First-principles data

Q: What does r2SCAN+U shifted to the HSE06 gap give for FeGe2O7Y (C2/m, monoclinic)?
A: The photon energy at which the direct absorption coefficient reaches 1 μm⁻¹ is 4.22 eV, the calculated absorption edge offset above E_g is 0.04 eV, the photon energy at which the direct absorption coefficient reaches 10 μm⁻¹ is 4.41 eV, the optical absorption coefficient for vertical transitions at a wavelength of 589 nm is 0.00 per μm and the η_max of an ideal 0.5 μm thick solar cell (direct transitions only) is 0.0 %.

Task: estimate the r2SCAN+U result for Ni2O6ScSn (R3, rhombohedral).
Answer: saturation magnetization 0.33 T and spin polarization of the density of states at the Fermi level 100 %

Q: What does r²SCAN give for MnNbRuSn (F-43m, cubic)?
A: The density of states at the Fermi energy including spin-orbit interaction is 0.53 per eV per atom.

Task: estimate the r²SCAN result for IrLa8Rh2Ru (P2/m, monoclinic).
Answer: plasma frequency 2.61 eV, rms Fermi velocity ⟨v_F²⟩^(1/2) 3.40 ×10⁵ m/s, ρλ 26.1 ×10⁻¹⁶ Ω m², minimum plasma frequency 2.37 eV, maximum plasma frequency 2.79 eV and best-axis ρλ 23.4 ×10⁻¹⁶ Ω m²

Task: estimate the r²SCAN result for B4Pr (P4/mbm, tetragonal).
Answer: shear modulus G 160 GPa, E-modulus 370 GPa, Poisson's coefficient ν 0.15, theoretical density 5.57 g/cm³, bulk modulus (K) 178 GPa and A^U 0.08
As measured, it has a density of 5.74 g/cm³ (tetragonal).

Task: estimate the r²SCAN result for CsSb2F7 (C2/c).
Answer: C46 0.9 GPa

Task: estimate the r2SCAN+rVV10 result for C13H14FNO2S2Si (P-1).
Answer: EFG tensor eigenvalue V_zz for N -8.68 ×10²¹ V/m², N quadrupolar asymmetry parameter η_Q 0.20, magnitude of e²qQ/h at the N site 4.29 MHz, highest NQR transition frequency for N 3.44 MHz, EFG tensor eigenvalue V_zz for Si 4.14 ×10²¹ V/m² and Si quadrupolar asymmetry parameter η_Q 0.09

Q: What does r²SCAN give for Li4Np3PaS8 (R-3m, rhombohedral)?
A: The saturation magnetization is 0.48 T and the spin polarization of the density of states at the Fermi level is 100 %.

Task: estimate the r²SCAN result for CeHNiSn (Pnma, orthorhombic).
Answer: average Bader charge of Ce 1.48 e, average Bader charge of Ni -0.56 e, average Bader charge of Sn -0.42 e and average Bader charge of H -0.51 e

Q: What does r²SCAN give for CuGaO8S2 (C2/m, monoclinic)?
A: The VB1–VB2 splitting is 0.26 eV.

Q: What does r2SCAN+rVV10 give for N2Pr4Te3 (Pnma, orthorhombic)?
A: The mean Bader atomic volume of praseodymium is 21.5 Å³, the mean Bader atomic volume of nitrogen is 17.3 Å³ and the mean Bader atomic volume of tellurium is 43.4 Å³.

Task: estimate the r²SCAN result for AlCsF6K2 (P21/c, monoclinic).
Answer: effective mass of holes at 2° to the ab-plane normal 15 m₀

Task: estimate the r²SCAN result for Ca2Pd3 (Immm, orthorhombic).
Answer: real permittivity ε′ at 633 nm 2.1 and imaginary part of the dielectric constant at a wavelength of 633 nm 12

Q: What does r2SCAN+rVV10 shifted to the HSE06 gap give for CH5NTeZn (Pbca)?
A: The zero-frequency electronic refractive index is 2.10, the high-frequency relative permittivity is 4.43, the real part of the complex refractive index at 589 nm is 2.20, the Δn(λ → ∞) is 0.153, the optical birefringence at 589 nm is 0.194 and the ν_d is 15.

Q: What does r2SCAN+rVV10 give for Hf2ScTe4 (C2/m, monoclinic)?
A: The bare Drude plasma energy is 2.43 eV, the lowest unscreened intraband plasma energy over electric-field directions is 1.44 eV, the lowest plasmon excitation energy is 17.71 eV, the solar absorptance at zero transmittance is 63 %, the light transmittance τ_v of a 10 nm layer is 47 % and the hyperbolic bandwidth is 0.00 eV.

Task: estimate the r2SCAN+rVV10 shifted to the HSE06 gap result for ordered Ba0.75Ca0.25Te (P2/c, monoclinic).
Answer: calculated absorption edge offset above E_g 0.43 eV, photon energy at which the direct absorption coefficient reaches 10 μm⁻¹ 2.92 eV, optical absorption coefficient for vertical transitions at a wavelength of 589 nm 0.00 per μm and η_max of an ideal 0.5 μm thick solar cell (direct transitions only) 7.8 %